SevenNet-0 (machine-learned potential) run on Y₂MgGeO₆ in R3̄ finished: elastic constant C44 = 52.40 GPa, ν_H = 0.293, aggregate compressional wave velocity V_P = 6.369 km s⁻¹, S-wave velocity of the polycrystalline material = 3.443 km s⁻¹, Debye temperature Θ_D from the average sound velocity = 508.1 K
DFT-PBEsol run on KAuC2 in P4/mmm finished: elastic constant C44 = 1.56 GPa, ν_H = 0.287
MACE-MPA-0 (machine-learned potential) run on AlAgO₂ in I4̄2d finished: elastic constant C44 = 25.67 GPa, ν_H = 0.392, aggregate compressional wave velocity V_P = 4.951 km s⁻¹, S-wave velocity of the polycrystalline material = 2.085 km s⁻¹, Debye temperature Θ_D from the average sound velocity = 297.1 K
MACE-MPA-0+D3(BJ) (machine-learned potential) run on Sb₄S₃SeTe₂ in R3m finished: elastic constant C44 = 23.33 GPa, ν_H = 0.293
SevenNet-0 (machine-learned potential) run on CuPdBa₂P₂ in P6̄m2 finished: elastic constant C44 = 16.66 GPa, ν_H = 0.353, aggregate compressional wave velocity V_P = 3.878 km s⁻¹, S-wave velocity of the polycrystalline material = 1.847 km s⁻¹, Debye temperature Θ_D from the average sound velocity = 212.6 K
PET-OMat-S (machine-learned potential) run on Zn₃CdSe₄ in I4̄2m finished: elastic constant C44 = 32.83 GPa, ν_H = 0.300, aggregate compressional wave velocity V_P = 4.050 km s⁻¹, S-wave velocity of the polycrystalline material = 2.166 km s⁻¹, Debye temperature Θ_D from the average sound velocity = 246.1 K
MEAM (force field) run on Co₂Fe₂Mn₃ in R3̄m finished: elastic constant C44 = 44.43 GPa, ν_H = 0.352, aggregate compressional wave velocity V_P = 5.463 km s⁻¹, S-wave velocity of the polycrystalline material = 2.608 km s⁻¹, Debye temperature Θ_D from the average sound velocity = 383.9 K
SevenNet-l3i5 (machine-learned potential) run on Al₄InN₂P₃ in R3m finished: elastic constant C44 = 30.23 GPa, ν_H = 0.361, H_V (empirical estimate) = 4.056 GPa, aggregate compressional wave velocity V_P = 6.140 km s⁻¹, S-wave velocity of the polycrystalline material = 2.861 km s⁻¹, Debye temperature Θ_D from the average sound velocity = 370.2 K
MACE-MPA-0 (machine-learned potential) run on Ti2CrCo in P4/mmm finished: elastic constant C44 = 49.65 GPa, ν_H = 0.347, aggregate compressional wave velocity V_P = 6.183 km s⁻¹, S-wave velocity of the polycrystalline material = 2.994 km s⁻¹, Debye temperature Θ_D from the average sound velocity = 422.0 K
EAM (force field) run on Fe3Co3Ni in I4mm finished: elastic constant C44 = 100.9 GPa, ν_H = 0.354, aggregate compressional wave velocity V_P = 4.979 km s⁻¹, S-wave velocity of the polycrystalline material = 2.369 km s⁻¹, Debye temperature Θ_D from the average sound velocity = 353.1 K
SevenNet-l3i5 (machine-learned potential) run on Al₄Ru₅Cr in P4/mmm finished: elastic constant C44 = 64.05 GPa, ν_H = 0.353, aggregate compressional wave velocity V_P = 6.077 km s⁻¹, S-wave velocity of the polycrystalline material = 2.898 km s⁻¹, Debye temperature Θ_D from the average sound velocity = 408.0 K
MACE-MPA-0 (machine-learned potential) run on BiMgO₃ in R3 finished: elastic constant C44 = 51.99 GPa, ν_H = 0.299
MACE-MPA-0 (machine-learned potential) run on RuNi4Al5 in P4/mmm finished: elastic constant C44 = 108.9 GPa, ν_H = 0.294, aggregate compressional wave velocity V_P = 6.698 km s⁻¹, S-wave velocity of the polycrystalline material = 3.617 km s⁻¹, Debye temperature Θ_D from the average sound velocity = 519.4 K
EAM (force field) run on Cu₂MoTi₃ in P4/mmm (remark: doubtful: it relaxed to a cell whose proportions differ from the given one's by over 8%) finished: elastic constant C44 = 82.93 GPa, ν_H = 0.318, aggregate compressional wave velocity V_P = 5.477 km s⁻¹, S-wave velocity of the polycrystalline material = 2.830 km s⁻¹, Debye temperature Θ_D from the average sound velocity = 379.0 K
PET-OMat-S (machine-learned potential) run on InPbCsCl₆ in P312 finished: elastic constant C44 = 4.80 GPa, ν_H = 0.350
DFT-PBEsol run on CuBa₂Si₂O₇ in P4̄2₁m finished: elastic constant C44 = 36.99 GPa, max. atomic spin moment m_s = 0.615 Bohr magnetons, ν_H = 0.305, aggregate compressional wave velocity V_P = 5.583 km s⁻¹, S-wave velocity of the polycrystalline material = 2.954 km s⁻¹, Debye temperature Θ_D from the average sound velocity = 398.1 K
PET-OMat-S (machine-learned potential) run on YLa₂Sb₂ in P4/mbm finished: elastic constant C44 = 42.65 GPa, ν_H = 0.241, aggregate compressional wave velocity V_P = 3.897 km s⁻¹, S-wave velocity of the polycrystalline material = 2.277 km s⁻¹, Debye temperature Θ_D from the average sound velocity = 237.6 K
PET-MAD-S 1.6 (machine-learned potential) run on In₂AgSr in R3̄m finished: elastic constant C44 = 22.41 GPa, ν_H = 0.261, aggregate compressional wave velocity V_P = 3.308 km s⁻¹, S-wave velocity of the polycrystalline material = 1.880 km s⁻¹, Debye temperature Θ_D from the average sound velocity = 204.5 K
PET-MAD-S 1.6 (machine-learned potential) run on Ca₃Sr₄ in I4/mmm (remark: doubtful: it relaxed to a cell whose proportions differ from the given one's by over 8%) finished: elastic constant C44 = 15.55 GPa, ν_H = 0.277
MACE-MPA-0 (machine-learned potential) run on ZrHfCSb in P3̄m1 finished: elastic constant C44 = 97.91 GPa, ν_H = 0.294, aggregate compressional wave velocity V_P = 5.335 km s⁻¹, S-wave velocity of the polycrystalline material = 2.884 km s⁻¹, Debye temperature Θ_D from the average sound velocity = 368.7 K
SevenNet-0 (machine-learned potential) run on IrLi₄O₅ in I4/m (remark: doubtful: it relaxed to a cell whose proportions differ from the given one's by over 8%) finished: elastic constant C44 = 48.43 GPa, ν_H = 0.304
PET-OMat-S (machine-learned potential) run on La₄Te₃S in R3̄m finished: elastic constant C44 = 48.07 GPa, ν_H = 0.304, aggregate compressional wave velocity V_P = 3.819 km s⁻¹, S-wave velocity of the polycrystalline material = 2.026 km s⁻¹, Debye temperature Θ_D from the average sound velocity = 212.9 K
PET-OMat-S (machine-learned potential) run on CuAgBa₂ in R3m finished: elastic constant C44 = 3.69 GPa, ν_H = 0.222, aggregate compressional wave velocity V_P = 2.035 km s⁻¹, S-wave velocity of the polycrystalline material = 1.216 km s⁻¹, Debye temperature Θ_D from the average sound velocity = 116.6 K
SevenNet-0 (machine-learned potential) run on Mg₆YLa in P4/mmm finished: elastic constant C44 = 19.60 GPa, highest Γ-point phonon frequency of the simulation cell = 203.3 cm⁻¹, ν_H = 0.338, aggregate compressional wave velocity V_P = 4.330 km s⁻¹, S-wave velocity of the polycrystalline material = 2.142 km s⁻¹, Debye temperature Θ_D from the average sound velocity = 243.2 K
MACE-MPA-0 (machine-learned potential) run on ZnCuPt₂ in R3̄m finished: elastic constant C44 = 54.70 GPa, ν_H = 0.356, aggregate compressional wave velocity V_P = 4.168 km s⁻¹, S-wave velocity of the polycrystalline material = 1.973 km s⁻¹, Debye temperature Θ_D from the average sound velocity = 271.4 K
SevenNet-l3i5 (machine-learned potential) run on PdY₂Se in R3̄m finished: elastic constant C44 = 23.67 GPa, ν_H = 0.379, aggregate compressional wave velocity V_P = 3.610 km s⁻¹, S-wave velocity of the polycrystalline material = 1.596 km s⁻¹, Debye temperature Θ_D from the average sound velocity = 182.4 K
EAM (force field) run on NiFeTi₄ in P4/mmm finished: elastic constant C44 = 84.13 GPa, ν_H = 0.362, aggregate compressional wave velocity V_P = 5.564 km s⁻¹, S-wave velocity of the polycrystalline material = 2.590 km s⁻¹, Debye temperature Θ_D from the average sound velocity = 350.2 K
PET-OMat-S (machine-learned potential) run on SnZr₂ in P6₃/mmc finished: elastic constant C44 = 42.90 GPa, ν_H = 0.289, aggregate compressional wave velocity V_P = 4.733 km s⁻¹, S-wave velocity of the polycrystalline material = 2.580 km s⁻¹, Debye temperature Θ_D from the average sound velocity = 304.2 K
MACE-MPA-0 (machine-learned potential) run on ZnFeLa₂C in P4/mmm finished: elastic constant C44 = 24.34 GPa, ν_H = 0.303
PET-OMat-S (machine-learned potential) run on CrW₈ in I4/mmm finished: elastic constant C44 = 130.0 GPa, ν_H = 0.296, aggregate compressional wave velocity V_P = 5.096 km s⁻¹, S-wave velocity of the polycrystalline material = 2.741 km s⁻¹, Debye temperature Θ_D from the average sound velocity = 363.7 K
MACE-MPA-0 (machine-learned potential) run on ScSmGe in I4/mmm finished: elastic constant C44 = 32.62 GPa, ν_H = 0.234, aggregate compressional wave velocity V_P = 4.244 km s⁻¹, S-wave velocity of the polycrystalline material = 2.501 km s⁻¹, Debye temperature Θ_D from the average sound velocity = 285.1 K
EAM (force field) run on Ni₈Zr in I4/mmm finished: elastic constant C44 = 103.4 GPa, highest Γ-point phonon frequency of the simulation cell = 294.8 cm⁻¹, ν_H = 0.315, aggregate compressional wave velocity V_P = 5.432 km s⁻¹, S-wave velocity of the polycrystalline material = 2.825 km s⁻¹, Debye temperature Θ_D from the average sound velocity = 415.7 K